| formula | symmetry | system | method | remark | overall reaction energy per removed atom [eV] |
|---|---|---|---|---|---|
| fluorine-terminated m-ZrO2(-111) with a F surface density of 18.0 nm⁻² | - | reaction Zr* + 4 F* + 2 SiCl4(g) → Zr vacancy + ZrF2Cl2(g) + 2 SiFCl3(g) at a top Zr atom (originally bonded to 6 F; already out on the surface, 6.4 Å from its lattice site), in a rebuilt form of the surface, 1.33 nm² cell | ωB97M-V//r²SCAN+rVV10 | r2SCAN+rVV10 missed its lab check on which materials etch; the surface has many rebuilt forms, and lower ones may exist; the surface is metastable, as it has a lower form | 1.93 |
| bulk solid CuI | F-43m | etch reaction CuI(s) + 2 pyridine(g) → CuI(py)2(g) (py = pyridine) | HSE06-D3(BJ)//r²SCAN+rVV10 | only r2SCAN+rVV10 has a lab check's verdict | 0.52 |
| beta-ZrF4 (-111) | - | reaction Zr* + 4 F* + 2 H2(g) → Zr vacancy + ZrH2F2(g) + 2 HF(g) at a top Zr atom (originally bonded to 6 F), 1.80 nm² cell | rev-vdW-DF2//r²SCAN+rVV10 | r2SCAN+rVV10 missed its lab check on which materials etch | 6.57 |
| ZnF2(110) | - | reaction Zn* + 2 F* + H2O(g) → Zn vacancy + ZnF(OH)(g) + HF(g) at a top Zn atom (originally bonded to 5 F), 1.65 nm² cell | ωB97M-V//r²SCAN+rVV10 | r2SCAN+rVV10 missed its lab check on which materials etch | 4.15 |
| bulk SnF4 | I4/mmm | etch reaction SnF4(s) + THF(g) → SnF4(THF)(g) | HSE06-D3(BJ)//r²SCAN+rVV10 | only r2SCAN+rVV10 has a lab check's verdict | 0.74 |
| CuCl(110) surface | - | reaction Cu* + Cl* + 2 NMe3(g) → Cu vacancy + CuCl(NMe3)2(g) at a top Cu atom (originally bonded to 3 Cl), 1.60 nm² cell | HSE06-D3(BJ)//r²SCAN+rVV10 | not checked against measurements; the whole slab distorted, so it may not be the real surface | 0.76 |
| fluorinated α-Al2O3(0001), θ(F) = 10.2 nm⁻² | - | reaction Al* + 3 F* + NMe3(g) → Al vacancy + AlF3(NMe3)(g) at a top Al atom (originally bonded to 3 F and 3 O), in a rebuilt form of the surface, 1.37 nm² cell | r²SCAN+rVV10 | not checked against measurements; the surface has many rebuilt forms, and lower ones may exist | 2.67 |
| GaF3(01-12) plus one GaF3 unit | - | reaction Ga* + 3 F* + PMe3(g) → GaF3(PMe3)(g) at the added Ga atom (originally bonded to 6 F), 2.01 nm² cell | ωB97M-V//r²SCAN+rVV10 | not checked against measurements | 1.11 |
| bulk solid PbF2 | Fm-3m | etch reaction PbF2(s) + 2 HBr(g) → PbBr2(g) + 2 HF(g) | r²SCAN+rVV10 | - | 1.35 |
| LaCl3(10-10) surface | - | reaction La* + 3 Cl* + H2(g) → La vacancy + LaHCl2(g) + HCl(g) at a top La atom (originally bonded to 8 Cl), 1.96 nm² cell | ωB97M-V//r²SCAN+rVV10 | r2SCAN+rVV10 missed its lab check on which materials etch | 7.82 |
| α-AlF3(01-12) at its sixfold site | - | reaction Al* + 3 F* + 2 SiI4(g) → Al vacancy + AlFI2(g) + 2 SiFI3(g) at a top Al atom (originally bonded to 6 F), 1.92 nm² cell | ωB97M-V//r²SCAN+rVV10 | r2SCAN+rVV10 missed its lab check on which materials etch | 5.02 |
| bare CuO(111) | - | reaction Cu* + 2 HCl(g) + PMe3(g) → Cu vacancy holding 2 H + CuCl2(PMe3)(g) at a top Cu atom (originally bonded to 3 O), 1.39 nm² cell | rev-vdW-DF2//r²SCAN+rVV10 | not checked against measurements; another spin state is close in energy; its electronic state is in doubt; r2SCAN+rVV10 distorts this crystal's cell | -1.94 |